Crystal, Symmetry, Functional, Result
MnCu2TeO6, R3, GGA-PBEsol, density of states within about 0.2 eV of the Fermi energy 0.554 states/eV per atom; spin polarisation in the vicinity of the Fermi level 40.58 %; max. atomic spin moment m_s 2.916 μ_B
SnHg₅S₃Te₃, Cm, GGA-PBEsol, average volume per atom 24.4 A^3/atom